Q: What does MACE-MPA-0 (machine-learned potential) give for Sn4SeS4 (I4/m)?
A: The shear modulus (Hill average) is 16.75 GPa, the Young's modulus (Hill average) is 45.02 GPa, the elastic constant C11 is 76.79 GPa, the elastic constant C12 is 30.36 GPa, the elastic constant C13 is 30.25 GPa and the elastic constant C33 is 99.66 GPa.